Calculated properties

formula	symmetry	system	functional	remark	result
amorphous InGaO_x (In/Ga = 1/1)	-	O atom (bonded to 1 In and 2 Ga at 1.82 to 2.22 Å), defect-free, quenched sample 6	r²SCAN with semicore states	such values missed their lab check; a learned potential made the glass	quadrupole coupling C_Q of ¹⁷O 4.81 MHz
oxidation of the Si–Ge bond in the SiGe cluster model SiH(GeH$_{3}$)$_{2}$-GeH$_{3}$ by ClO⁻ in water	-	3 further explicit waters, etchant at 1 mol/L, multistep oxidation	LC-ωPBE-D3(BJ)/SMD//B3LYP-D4	this method missed its lab check; only the oxidant's O transfer was searched, and its Cl transfer may be much faster; ωB97M-V's barriers for Ge and SiGe are far above those from measured etch rates	Gibbs energy barrier at 25 °C (largest rise from the reactants or any minimum reached first) 90.6 kJ/mol; log10 of the Eyring rate per bond in s⁻¹ (25 °C, 1 mol/L of etchant) -3.1
α-cristobalite SiO2(101) with 4.9 single silanols per nm²	-	N atom (in C4H12N2Sb; bonded to 2 C and Sb; one of 2 alike) of the adsorbed product of the step O-H* + Sb(NMe2)3 → O-Sb(NMe2)2* + HNMe2, coverage 0.61 per nm²	r²SCAN ΔSCF on r²SCAN+rVV10 geometries	its lab check passed, but had no case like this; the product may have lower forms; less sure, as electrons probably drifted into a level that the hole pulls down	core-level N 1s binding energy (from the vacuum level of the adsorbate-free surface, calibrated to one measured line) 403.89 eV
HZO (HfZrO$_{4}$)	Pc	Al-Al pair (Al$_{Zr}$–Al$_{Zr}$), polar orthorhombic phase, Hf and Zr in alternate (001) planes, charge -1, spin 1/2, about C1 symmetry, nucleus: O with 1 Al at 1.86 Å, 1 Hf at 2.14 Å and 1 Zr at 2.29 Å, 2.85 Å from the atom with the most spin	HSE06 hybrid DFT	this charge is never the stable one	principal ¹⁷O hyperfine value (smallest in size) -0.52 MHz; principal ¹⁷O hyperfine value (middle in size) -0.64 MHz; principal ¹⁷O hyperfine value (largest in size) -17.8 MHz; core-polarization part of the isotropic ¹⁷O hyperfine coupling 4.69 MHz
methylated silica glass (SiCOH) with three Si atoms per methyl group (simulation cell Si$_{30}$C$_{10}$O$_{55}$H$_{30}$)	-	reaction Si-O + H2S → Si-SH + H-O of one molecule with one Si-O bond, at one 1.62 Å bond picked for a low transition state, with the attacked Si bonded to 4 O, and the leaving O to 2 Si at an angle of 122° to the bond	PBE0-D3(BJ) on r²SCAN+rVV10 geometries	the glass is a bond-switching model	calculated gap of the cell at Γ (before the molecule comes) 8.08 eV; calculated gap of the cell at Γ (with the molecule beside it, before it reacts) 6.43 eV; calculated gap of the cell at Γ (at the transition state) 7.49 eV; calculated gap of the cell at Γ (in the product) 6.76 eV
hydroxylated monoclinic HfO2(-111), with 2.3 terminal OH, 2.3 bridging OH and 2.3 H2O per nm²	-	one impact of a neutral 25 eV Ar atom, incident along the normal, on a line that passes 1.16 Å from H 0.2 Å above the top and 1.18 Å from O 0.3 Å below the top, slab at 0 K, depths below the host's highest atom, negative above it	r²SCAN molecular dynamics	one trajectory, not a mean	depth of the projectile (at 42.1 fs) 0.79 Å; depth of the projectile (at 51.6 fs) 1.29 Å; depth of the projectile (at 59.4 fs) 1.48 Å; depth of the projectile (at 71.3 fs) 1.31 Å; depth of the projectile (at 97.1 fs) 0.18 Å; depth of the projectile (at 107.7 fs) -0.39 Å
bixbyite yttrium(III) oxide	-	vanadium atom occupying an Y lattice site, in its lowest form at each charge	HSE06 hybrid DFT	the supercell may bias an open shell's anisotropy; not checked against measurements	slope of the formation energy with tensile biaxial strain in the (001) plane (charge -1, Fermi level at the valence band top) 45 meV/%; slope of the formation energy with tensile strain under uniaxial stress along [110] (charge -1, Fermi level at the valence band top, minimum over orientations) 6 meV/%; slope of the formation energy with tensile strain under uniaxial stress along [110] (charge -1, Fermi level at the valence band top, maximum over orientations) 30 meV/%
thermal ALD of Mo$_{2}$N by sequential MoOCl$_{4}$ and then NH$_{3}$ exposures on Mo/N-terminated β-phase Mo$_{2}$N(001)	-	doses: 10 Pa for 2 s then 100 Pa for 10 s, with 5 s purges	a mean-field microkinetic model on optB88-vdW//rev-vdW-DF2 (worse than guessing on published processes)	this model missed its lab check; the model lacks some of a nitride's states, so a lack of growth may be false; saturation is unsure, as dense layers rebuild the surface; no growth of Mo2N; that may be false, as this functional puts deposition too far uphill	net Mo growth per cycle (300 °C) 0.00 atoms/nm²; net N growth per cycle (300 °C) 0.00 atoms/nm²; net Mo growth per cycle (400 °C) -0.077 atoms/nm²; net N growth per cycle (400 °C) -0.038 atoms/nm²
interstitial Mg in a-SiOₓ with stoichiometry parameter x = 1.75	-	charge +2, mean over cells' lowest sites	r2SCAN meta-GGA	the glass is a bond-switching model	net spin moment 0.0 μB
gas-phase dissociative ionization e⁻ + SiCl3(hmds) → SiCl2(hmds) + Cl⁺ + 2 e⁻	-	hmds: bis(trimethylsilyl)amido	r²SCAN-D4//ωB97X-D3(BJ)	not checked against measurements	thermochemical threshold energy at 0 K 17.52 eV
monolayer of In$_{2}$SeTe$_{2}$ adopting the α-In$_{2}$Se$_{3}$ structure, layer sequence Te–In–Se–In–Te from top to bottom	-	relaxed from a polar start, fourfold metal below and sixfold above	PBEsol with spin-orbit coupling	not checked against measurements	valence band maximum relative to the vacuum above (at Γ) -5.311 eV; conduction band minimum relative to the vacuum above (at Γ) -4.658 eV
InGaZnO$_{4}$ quenched into the amorphous state at 270 K ps⁻¹	-	O atom (bonded to 2 In, 1 Ga and 1 Zn; 3.98 Å from the defect) at interstitial H (charge +1; as a hydroxyl; nearest metals Zn at 2.3 Å, Zn at 2.6 Å, In at 2.7 Å, Ga at 2.7 Å and Zn at 2.7 Å)	HSE06 on r²SCAN geometries	such values missed their lab check; a learned potential made the glass	quadrupole coupling C_Q of ¹⁷O -2.10 MHz